First-principles data

bare Ru(0001) slab, reaction HfCpCl3 → Hf(C5H5)Cl2* + Cl* (HfCpCl3 = trichloro(cyclopentadienyl)hafnium) at a full inhibitor layer of (dimethylamino)trimethylsilane (bound by SiMe3(NMe2) → SiC5H14N* + ½ H2; 1.9 per nm²), less one molecule per cell,, slab cell with a surface area of 1.57 nm²
functional: rev-vdW-DF2//r2SCAN+rVV10
remark: not checked against measurements
reaction energy from the separated reactants to the adsorbed products: -2.38 eV

reaction Mo(cyclo[CCHCHCHCH])(Cp)* → Mo(Cp)* + cyclo[CCHCHCHCH]* on Mo(321)
functional: r2SCAN+rVV10//rev-vdW-DF2
remark: this method puts whole depositions too far uphill
ΔEr (each adsorbed species calculated separately): -0.24 eV

α-cristobalite SiO2(101) with 4.9 single silanols per nm², reaction O-AlMe2* → O-Al(CH2)* + CH4 (hydrogen transfer between ligands; following O-H* + AlMe3 → O-AlMe2* + CH4; the grafted Al is bonded to one O and one OH of the surface), 1.63 nm² cell
functional: HSE06-D3(BJ)//r2SCAN+rVV10
remark: not checked against measurements; other bonds change too
net reaction energy to the desorbed, separated products: -0.77 eV
ΔE_rxn (adsorbed products, before desorption): -0.93 eV
E_des (product): 0.15 eV